- AuLa4TeSe2 (P2/m): r²SCAN+rVV10 per-atom electron population of the occupied La(5d) states 2.2, La 5d-band center vs. EF (occupied states) -2.64 eV, per-atom electron population of the occupied La(4f) states 0.2, La 4f-band center vs. EF (occupied states) -2.50 eV, per-atom electron population of the occupied Au(5d) states 9.5, Au 5d-band center vs. EF (occupied states) -5.00 eV